Compound & Space group & Functional & Result \\
\hline
normal spinel magnesium aluminium oxide & - & r²SCAN & depth of the self-trapped hole's level 2.09 eV; hole self-trapping energy 0.673 eV \\
SrZrO3 & Pnma & r²SCAN & depth of the self-trapped hole's level 1.62 eV; hole self-trapping energy 0.58 eV; depth of the level of a hole self-trapped on O 1.62 eV \\
dicesium disulfide & Immm & r²SCAN+rVV10 & depth of the self-trapped hole's level 0.81 eV; hole self-trapping energy 0.225 eV \\
Sc4Ti3O12 & P-1 & r²SCAN & depth of the self-trapped hole's level 1.22 eV; hole self-trapping energy 0.37 eV; depth of the level of a hole self-trapped on O 1.22 eV \\
Si2(CN2)N2 & Aea2 & r²SCAN & depth of the self-trapped hole's level 0.81 eV; hole self-trapping energy 0.288 eV \\
Bi$_2$Si$_3$O$_9$ & P6$_3$/m & r²SCAN & depth of the self-trapped hole's level 1.60 eV; hole self-trapping energy 0.311 eV \\
orthorhombic calcium zirconium trioxide & - & r²SCAN & depth of the self-trapped hole's level 1.87 eV; hole self-trapping energy 0.694 eV \\
Rb2Ca2(SO4)3 & P213 & r²SCAN & depth of the self-trapped hole's level 2.87 eV; hole self-trapping energy 1.201 eV \\
Aurivillius-phase strontium bismuth tantalum oxide & Cmc2$_1$ & r²SCAN & depth of the self-trapped hole's level 1.78 eV; hole self-trapping energy 0.62 eV \\
Mg$_3$CdO$_4$ & P$\bar{4}$3m & r²SCAN+rVV10 & depth of the self-trapped hole's level 0.96 eV; hole self-trapping energy 0.36 eV \\
chrysoberyl (beryllium aluminium oxide) & - & r²SCAN & depth of the self-trapped hole's level 2.49 eV; hole self-trapping energy 0.807 eV \\
Bi$_3$SbO$_7$ & P$\bar{1}$ & r²SCAN & depth of the self-trapped hole's level 1.18 eV; hole self-trapping energy 0.48 eV \\
Li$_2$BeGeO$_4$ & I$\bar{4}$ & r²SCAN & depth of the self-trapped hole's level 2.33 eV; hole self-trapping energy 0.82 eV \\
scandium(III) selenite & P6$_3$/m & r²SCAN & depth of the self-trapped hole's level 2.11 eV; hole self-trapping energy 0.83 eV \\
Li$_2$CdSiO$_4$ & Pmn2$_1$ & r²SCAN & depth of the self-trapped hole's level 1.82 eV; hole self-trapping energy 0.58 eV \\
Sr$_2$GeS$_4$ & Ama2 & r²SCAN & depth of the self-trapped hole's level 1.20 eV; hole self-trapping energy 0.32 eV \\